## Ra2MnReO6 in Fm-3m
DFT-r2SCAN results
ρ: 9.23 g/cc
energy relative to competing phases: 10 meV atom⁻¹
cohesive energy per atom: 5.49 eV atom⁻¹
density of states at the Fermi energy: 0.30 per eV per atom

## beta-BeO
DFT-r2SCAN results
heat of formation: -2.96 eV atom⁻¹
experimental value: BeO (bromellite, P63mc): formation enthalpy -609.4 kJ/mol (298.15 K)